| Compound | Case | Functional | Remark | log10(θ) at adsorption-desorption equilibrium for the intact molecule, 250 °C, reactions ignored |
|---|---|---|---|---|
| α-cristobalite SiO2(101) with 4.9 single silanols per nm² | bis(ethylcyclopentadienyl)ruthenium adsorbed on a full inhibitor layer of (dimethylamino)trimethylsilane (bound by SiMe3(NMe2) + H* → SiC3H9* + C2H7N; 2.5 per nm²), less one molecule per cell,, 1.63 nm² cell, gas at 10 Pa | transition-state theory on optB88-vdW//r2SCAN+rVV10 | not checked against measurements; with estimated vibrations | -4.5 |
| amorphous Si₃N₄ surface with 4.3 NH₂ nm⁻² and 4.3 NH nm⁻² | tris(acetylacetonato)ruthenium adsorbed on a full inhibitor layer of acetic acid (bound by AcOH + NH2* → C2H3O2* + NH3; 4.3 per nm²), less one molecule per cell,, 1.16 nm² cell, gas at 10 Pa | transition-state theory on HSE06-D3(BJ)//r2SCAN+rVV10 | not checked against measurements; one patch of a glass that a learned potential made; the slab has a lower form; with estimated vibrations | -4.5 |
| clean tungsten (110) surface | Mo(CO)6 adsorbed on a full inhibitor layer of iodoethane (bound by EtI → C2H4* + I* + ½ H2; 2.7 per nm²), 1.48 nm² cell, gas at 10 Pa | transition-state theory on r2SCAN+rVV10 | not checked against measurements; with estimated vibrations | -8.9 |
| clean ruthenium (0001) surface | (cyclopentadienyl)trimethoxohafnium adsorbed on a full inhibitor layer of butanethiol (bound by BuSH → C4H9S* + ½ H2; 5.7 per nm²), 1.57 nm² cell, gas at 10 Pa | transition-state theory on rev-vdW-DF2//r2SCAN+rVV10 | not checked against measurements; with estimated vibrations | -11.0 |